## Ni2Co3O8 (110) [C2/m], top layer O, then O and Ni
r2SCAN results
surface energy: 1.39 J/m2